Calculated properties

With derived from HSE06, and from the study of doping limits (r2SCAN+rVV10, against HSE06's band edges), we obtain for CsGe4BSe10 in I-4 a separation of the n-type and p-type Fermi-level pinning energies of 0.25 eV. Calculations on YAlTe3 in Cmc2_1 with derived from HSE06, and from the study of doping limits (r2SCAN+rVV10, against HSE06's band edges) yield a separation of the n-type and p-type Fermi-level pinning energies of 1.82 eV. Calculations on Sc2CO in R-3m with derived from HSE06, and from the study of doping limits (r2SCAN, against HSE06's band edges) yield a separation of the n-type and p-type Fermi-level pinning energies of 0.83 eV. Calculations on Zn3Al6SiP4Se8 in I-4 with derived from HSE06, and from the study of doping limits (r2SCAN, against HSE06's band edges) yield a separation of the n-type and p-type Fermi-level pinning energies of 0.60 eV. Calculations on Sm4Cd2PdPtO12 in R3 with derived from HSE06, and from the study of doping limits (r2SCAN, against HSE06's band edges) yield a separation of the n-type and p-type Fermi-level pinning energies of 0.88 eV. With derived from HSE06, and from the study of doping limits (r2SCAN, against HSE06's band edges), we obtain for MgGa2Te4 in I-4 a separation of the n-type and p-type Fermi-level pinning energies of 0.90 eV. With derived from HSE06, and from the study of doping limits (r2SCAN+rVV10, against HSE06's band edges), we obtain for MgGa2TeSe3 in P1 a separation of the n-type and p-type Fermi-level pinning energies of 0.93 eV. Calculations on Sr3Si2As4 in C2/c with derived from HSE06, and from the study of doping limits (r2SCAN+rVV10, against HSE06's band edges) yield a separation of the n-type and p-type Fermi-level pinning energies of 2.42 eV.